PtSeTe(010) surface (P21/m) (7.8 Å film) was studied in DFT-r2SCAN (remark: doubtful: it includes the strain energy of another functional's geometry), where its specific surface energy equals 0.89 J/m². Within DFT-HSE06, Fe6SiGe2(10-10) surface (P-62m) (16.7 Å film) (remark: doubtful: it includes the strain energy of another functional's geometry) is found to have a specific surface energy of 1.22 J/m². FrMnBr3(10-10) surface (P63/mmc) (19.8 Å film) was studied in DFT-HSE06 (remark: not the ground state), where its specific surface energy equals 0.08 J/m². The (100) surface of MoRu4Al3 (I4/mmm) (6.4 Å film) was studied in DFT-PBEsol, where its specific surface energy equals 2.72 J/m². AgCu5(110) surface (P4/mmm) (5.6 Å film) was studied in r2SCAN+SOC (remark: doubtful: it includes the strain energy of another functional's geometry), where its specific surface energy equals 1.50 J/m². K2NiF4-type Ca2SiO4(100) surface (8.9 Å film) was studied in DFT-PBEsol, where its specific surface energy equals 1.28 J/m². BaBi2O6(010) surface (Fddd) (8.1 Å film) was studied in optPBE-vdW (remark: doubtful: it includes the strain energy of another functional's geometry), where its specific surface energy equals 0.79 J/m². BaLaAgS3(010) surface (P21/m) (6.4 Å film) was studied in MACE-MPA-0 (machine-learned potential), where its specific surface energy equals 0.72 J/m². Within rigid-ion Morse (force field), SrFe2ZrO6(010) surface (Pmn21) (11.0 Å film) (remark: not the ground state) is found to have a specific surface energy of 2.05 J/m². Within SOGGA, Nb3Cr(110) surface (Fm-3m) (4.5 Å film) is found to have a specific surface energy of 2.55 J/m². Within DFT-PBEsol, Al2NP(110) surface (Pmc21) (12.0 Å film) is found to have a specific surface energy of 0.92 J/m². Within PET-OMat-S (machine-learned potential), Zr4CN3(110) surface (P4/mmm) (9.2 Å film) is found to have a specific surface energy of 1.21 J/m². InGaPSb(010) surface (Cm) (10.6 Å film) was studied in DFT-PBEsol, where its specific surface energy equals 0.51 J/m². Within r2SCAN+SOC, La3Au2Ag3(10-10) surface (P-62m) (19.3 Å film) (remark: doubtful: it includes the strain energy of another functional's geometry) is found to have a specific surface energy of 1.15 J/m². Ni2Zr2Ge3(110) surface (Cmcm) (7.6 Å film) was studied in DFT (LDA) (remark: doubtful: it includes the strain energy of another functional's geometry), where its specific surface energy equals 2.09 J/m². Within SCAN+rVV10, the (100) surface of In3AlSb4 (C2/m) (21.0 Å film) (remark: doubtful: it includes the strain energy of another functional's geometry) is found to have a specific surface energy of 0.60 J/m².